palladium solute at the Σ11[1-10](332) symmetrical tilt grain boundary in face-centered cubic copper, one solute atom per 1.20 nm²; DFT (r2SCAN) (remark: not checked against measurements); surface segregation energy from a substitutional site in bulk Cu, solute left at its as-cleaved site (negative if bound) -0.13 eV
gaseous VCl3(NHtBu), name: (tert-butylamido)trichlorovanadium; ωB97M-V without VV10//ωB97X-D3(BJ); total dipole moment 4.29 D
amorphous InGaO_x (In/Ga = 1/5), O atom (bonded to 1 In and 3 Ga; to 1 In and 2 Ga without the defect; 2.87 Å from the defect) at interstitial H (charge -1; as H on metal; nearest metals Ga at 1.5 Å, Ga at 2.6 Å, Ga at 2.7 Å, In at 2.8 Å and Ga at 3.1 Å); DFT (r2SCAN) (remark: such values missed their lab check; a learned potential made the glass; usually not the lowest form at this charge; includes a lasting rearrangement of the glass); ¹⁷O quadrupolar coupling constant C_Q -2.23 MHz; quadrupole asymmetry parameter η 0.19
antipolar Pbca-ZrO₂ with 3.12% O-site vacancies that are not charge-compensated, clamped to the polar phase's (001) plane at -2% biaxial strain, in its own lowest orientation, Zr32O62 cell; DFT (r2SCAN) (remark: not checked against measurements); shortest axis of the pseudocubic unit cell 4.972 Å; second-longest pseudocubic lattice parameter 5.177 Å; longest pseudocubic lattice parameter 5.270 Å
reaction SiF₂CH₃* → CH₃* + SiF₂* on Si/Ti-terminated C54-TiSi₂(131) (axes a < b < c); rev-vdW-DF2 (remark: this method missed its lab check); Ea from the adsorbed reactant 0.74 eV
wurtzite GaN (space group P63mc), interstitial Ni, charge 0, atom: N with 4 Ga at 1.87 to 1.96 Å, 3.5 Å from the defect; HSE06 ΔSCF on r2SCAN geometries (remark: such values missed their lab check); N 1s XPS chemical shift relative to the defect-free host 0.18 eV
β-ZrF₄(100) plus one ZrF₄ formula unit, reaction Zr(OCH3)2* + F* + Si(CH3)3(OCH3)(g) → Zr(OCH3)3* + SiF(CH3)3(g) at the added Zr atom (originally bonded to 6 F), 1.54 nm² cell; rev-vdW-DF2//r2SCAN+rVV10 (remark: not checked against measurements); energy of reaction for ligand uptake -0.53 eV
β-N₄Si₃, Cᵢ, charge -2, no free-carrier scattering, 1e20 defects/cm³, 300 K, relaxation-time approximation; HSE06 (partly with r2SCAN force constants) + T-matrix and Boltzmann transport (remark: the same calculation in r2SCAN missed its lab check on dopants that give free carriers; the defect's scattering is probably a little low; this method makes the pure crystal's conductivity far too high); phonon frequency at 50% cumulative lattice thermal conductivity 3.2 THz; phonon mean free path (MFP) at which cumulative κ reaches 50% of the total 300 nm
HfO₄Zr (space group Pc, monoclinic), (Mg_{Hf}–Si_{Hf}) defect complex, polar orthorhombic phase, Hf and Zr in alternate (001) planes, charge -2, C1 symmetry, local vibrational mode: the 3rd highest of 3, mostly of atoms other than the defect's Si; DFT (r2SCAN) (remark: its lab check passed, but had no case like this); ²⁸Si→³⁰Si isotope shift of the harmonic frequency for the defect's Si atom -1.3 cm⁻¹; Δω_harm (¹⁶O → ¹⁸O at an O site 1.65 Å from the defect Si) -23.1 cm⁻¹
ceria (CeO2) (space group Fm-3m), Ni on Ce's site; DD-RSH-CAM (remark: this method missed its lab check on levels); ZPL (e⁻ capture at q = +1) 3.11 eV; relaxation energy for electron capture in charge state +1 1.45 eV; mean phonon energy of the q → q − 1 electron-capture transition with q = +1 91 meV; lower bound to the Huang-Rhys S factor for electron capture at a centre in charge state +1 16.0; classical electron capture barrier ΔEb (initial charge +1) 0.47 eV; peak emission energy Eem for electron capture at charge +1 (if radiative) 1.66 eV
oxidation of the Ge-Ge bond in the Ge(GeH₃)₂(OH)-GeH₃ cluster (a model for germanium) by H₂O₂ in the presence of HF in aqueous medium, 3 further explicit waters, etchant at 1 mol/L, its parts already together, multistep oxidation; LC-ωPBE-D3(BJ)/SMD//B3LYP-D4 (remark: this method missed its lab check; no saddle was found, so a constrained structure stands in for it); Gibbs free energy of the first transition state (Ge-O bond formation and H transfer) relative to the separated reactants at 25 °C 43.4 kJ/mol
SiO₂ film on the Si(111) substrate in model 2, Si atom (bonded to 3 Si at 2.36 to 2.37 Å; 0.0 Å from the defect's centre; 0.6 Å into the Si from the interface) at a Si dangling bond (backed by three Si, a centre of the Pb family) (charge -1; 0.6 Å into the Si from the interface) in a stack; r2SCAN ΔSCF on HSE06 geometries (remark: atoms' shifts narrowly missed their lab check; one small model of the interface; the frozen core made Si's shifts 12% too large in test molecules); Si 2p binding energy shift with respect to the same atom without the defect -1.51 eV